Compound; Symmetry; Theory; Result
TiCoAl; I4mm; DFT-LDA; bulk modulus 166 GPa
Pt4ZnCuAl2; Cmmm; HSEsol; volume 14 Å³/atom